Computed values

With r2SCAN with HSE06 band edges, we obtain for the InAlP2(001)/In interface (remark: this method failed a lab check: a barrier's change between two contacts on one III–V crystal; this method failed a lab check: a barrier's change between two nitrides or other such compounds on Si or Ge) a Schottky barrier Φn of 1.23 eV and a Schottky barrier Φp of 1.00 eV. Calculations on the 4H-SiC(000-1)/VN interface with r2SCAN with HSE06 band edges (remark: this method failed its lab check) yield a Schottky barrier Φn of 2.42 eV and a Schottky barrier Φp of 0.71 eV. Calculations on NbO on AlN(10-10) with r2SCAN with HSE06 band edges (remark: this method failed its lab check) yield a Schottky barrier Φn of 2.48 eV and a Schottky barrier Φp of 3.13 eV. Calculations on the Si(100)/CaSi interface with r2SCAN with HSE06 band edges (remark: this method failed its lab check) yield a Schottky barrier Φn of 0.52 eV and a Schottky barrier Φp of 0.60 eV. With r2SCAN+rVV10 with HSE06 band edges, we obtain for monolayer GeS on VTe2 (remark: this method failed a lab check: a barrier's change between two contacts, against spectra) a Schottky barrier Φn of 1.653 eV and a Schottky barrier Φp of 0.747 eV. With r2SCAN with HSE06 band edges, we obtain for the CdTe(001)/InBi interface (remark: this method failed its lab check) a Schottky barrier Φn of -0.33 eV and a Schottky barrier Φp of 1.58 eV. Calculations on Hf2Pd on H-terminated diamond(110) with r2SCAN with HSE06 band edges (remark: this method failed its lab check) yield a Schottky barrier Φn of 4.80 eV and a Schottky barrier Φp of 0.49 eV. Calculations on the Ge(110)/LaPt2 interface with r2SCAN with HSE06 band edges (remark: this method failed its lab check) yield a Schottky barrier Φn of 0.51 eV and a Schottky barrier Φp of 0.14 eV. Calculations on BeCu on 3C-SiC(001) with r2SCAN with HSE06 band edges (remark: this method failed its lab check) yield a Schottky barrier Φn of 0.57 eV and a Schottky barrier Φp of 1.65 eV. Calculations on a Th(111)/LaP(100) stack with r2SCAN+rVV10 with HSE06 band edges (remark: this method failed a lab check: a barrier's change between two metals on one substrate) yield a Schottky barrier Φn of -0.46 eV and a Schottky barrier Φp of 0.53 eV. With r2SCAN+rVV10 with HSE06 band edges, we obtain for a VNi3(112)/TbPO4(110) stack (remark: this method failed a lab check: a barrier's change between two metals on one substrate; 4f levels left out) a Schottky barrier Φn of 3.11 eV and a Schottky barrier Φp of 4.80 eV. Calculations on an Au(111)/AlN(10-10) stack with r2SCAN+rVV10 with HSE06 band edges (remark: this method failed a lab check: a barrier's change between two metals on one substrate) yield a Schottky barrier Φn of 3.18 eV and a Schottky barrier Φp of 2.46 eV.